We ran GGA-PBE on PbGeCO₆ (space group P2) (at 5 GPa) and found that its volume is 13 Å³ per atom.